DFT results

We ran DFT-r2SCAN on orthorhombic CdGeNa2 (space group No. 63) and found that its formation energy is -0.17 eV/atom.

We ran DFT-PBE on monoclinic Nb7Sn4Ti5 (space group No. 3) and found that its bulk modulus is 140 GPa.

We ran DFT-r2SCAN on trigonal GaH3Na (space group No. 147) and found that its formation energy is -0.14 eV/atom.

When rhombohedral F6TlV (space group No. 166) is calculated with HSE06, on r²SCAN's cells, the slope of the HSE06 band gap with pressure is -337 meV per GPa and the HSE06 gap's slope with the logarithm of the volume is 7.27 eV.

We ran HSEsol on tetragonal BaMg2P2 (space group No. 139) and found that its volume is 23.3 Å³/atom.

When Ti2Al5Si (space group P4/mmm) is calculated with DFT-r2SCAN, the shear modulus is 101 GPa and the Young's modulus is 236 GPa.

We ran DFT-PBE on CaCuSn (space group Pnma) (no spin) and found that its volume is 22.5 Å³/atom.

When orthorhombic FeH2O4V (space group No. 43) is calculated with DFT-HSE06, the volume is 8.2 Å³/atom.

We ran r²SCAN+rVV10 on Cs2ScInF6 (space group Fm-3m) and found that its volume is 19.8 Å³/atom.

We ran constrained RPA (on PBEsol's bands without spin) on CrF3 (space group I4132) and found that its repulsion U in the frontier d bands by constrained RPA is 6.2 eV, its Hund's coupling J in the frontier d bands by constrained RPA is 0.51 eV, its ratio U/W of the frontier d bands by constrained RPA is 8.51 and its ratio of the cost of moving an electron between two ions to its orbitals' spread by hopping is 11.18.

We ran DFT-HSE06 on Rb2Te (space group R-3) and found that its calculated band gap is 1.94 eV. In the lab, Rb2Te (phase not stated) shows a band gap of 3.3 eV.

When rhombohedral CrGa2O6V (space group No. 146) is calculated with DFT-PBE, the density is 5.55 g/cm³, the energy above competing phases is 74 meV/atom, the cohesive energy is 5.25 eV/atom and the states at Fermi level is 0.25 per eV per atom.

When orthorhombic Mo2NiO6 (space group No. 60) (transition: Curie) is calculated with r²SCAN+U linear response, the Curie-Weiss temperature by linear response is 11 K.

We ran r²SCAN+rVV10 on tetragonal Cd3K2Te4 (space group No. 132) and found that its density is 4.97 g/cm³, its energy above competing phases is 37 meV/atom and its cohesive energy is 2.53 eV/atom. Measurements on Cd3K2Te4 (orthorhombic) find a density of 4.93 g/cm³ (193 K, X-ray density).

When quartz-type BO4P is calculated with DD-RSH-CAM, the calculated band gap is 12.01 eV.

When cubic F6NiZr (space group No. 225) is calculated with DFT-PBE, the volume is 16.5 Å³/atom.

When rhombohedral FeO3V (space group No. 161) is calculated with PBE+U, the magnetic moment is 0.00 μB/atom. When FeO3V (phase not stated) is measured, the saturation moment per atom is 0.03 μB (4.2 K, at 11 kG, weak net moment, vibrating coil magnetometer).

We ran DFT-r2SCAN on orthorhombic AlMnSc (space group No. 74) and found that its formation energy is -0.40 eV/atom.

When tetragonal BiClO5Te2 (space group No. 123) is calculated with r²SCAN+rVV10, the formation energy is -1.10 eV/atom.

We ran r²SCAN+U fit to orders, mean field on MnO (space group P-6m2) (transition: Néel) and found that its mean-field Néel temperature by the fit to orders is 286 K.

We ran DFT-r2SCAN on monoclinic Fe2KO4Rb (space group No. 4) and found that its volume is 16.1 Å³/atom.

When triclinic CoCs3CuO5 (space group No. 1) is calculated with DFT-r2SCAN, the formation energy is -1.30 eV/atom.

We ran DFT-r2SCAN on monoclinic Se2VZr (space group No. 11) and found that its density is 6.42 g/cm³, its energy above competing phases is 84 meV/atom, its cohesive energy is 5.08 eV/atom and its states at Fermi level is 0.19 per eV per atom.

We ran r²SCAN+rVV10 on cubic Br6Cs2Se (space group No. 225) and found that its calculated band gap is 1.96 eV.